Calculated properties

Li16Nb2ON8 (R-3, #148) / DFT (r2SCAN) / oxidation potential vs. Li metal: 1.04 V / reduction potential vs. Li: 0.00 V / Li capacity of the first oxidation step: 757 mAh/g / specific capacity for the first step of reduction by lithium: 0 mAh/g / ESW width vs Li: 1.04 V
RbLi6NbO6 (R-3m, #166) / DFT (r2SCAN) / oxidation potential vs. Li metal: 2.83 V / reduction potential vs. Li: 0.59 V / Li capacity of the first oxidation step: 170 mAh/g / specific capacity for the first step of reduction by lithium: 85 mAh/g / ESW width vs Li: 2.24 V
Li6NpO6 (R-3m) / DFT (r2SCAN) / oxidation potential vs. Li metal: 2.93 V / reduction potential vs. Li: 1.21 V / Li capacity of the first oxidation step: 72 mAh/g / specific capacity for the first step of reduction by lithium: 143 mAh/g